HSE06 hybrid DFT predicts that Ba2Sr2TiGeS8 [Pm] has an average of the 4 shortest interatomic distances from the Ti site of 2.237 Å.